Computed values

With DFT-HSE06, we obtain for interstitial O near the interface of SiO2 on the polar faces of 4H-SiC (model 3) (0.3 Å into the 4H-SiC from interface 1, the Si face, (0001), of 4H-SiC against SiO2, bonded to 2 Si at charge 0, bonded to 2 Si at charge -2) (remark: one site in one model; shallow levels aren't counted; the defect moves or rebonds away from this site; its depth differs with its charge) a stable charge with the Fermi level at the VBM of 4H-SiC of 0.00 e and a stable charge with the Fermi level at the CBM of 4H-SiC of -2 e.